α-cristobalite SiO2(101) surface with 4.9 single silanol groups per nm², loss peak (mostly the O-H stretch of OH bonded to Hf; the lower in wavenumber of 2 such) in the infrared difference spectrum (after less before, reacting groups only, field normal to the surface, 20 cm-1 line width) of the step Hf-O-H* + ZnEt2 → Hf-O-ZnEt* + C2H6 (earlier: HfCl4 binds at O-H and loses Cl as HCl, then H2O replaces the grafted group's Cl with OH, releasing HCl (three times)), slab model with a cell area of 1.6 nm² | r²SCAN+rVV10 (remark: such values missed their lab check in r2SCAN+rVV10; the product may have lower forms) | harmonic vibrational wavenumber ν̃ 3803 cm⁻¹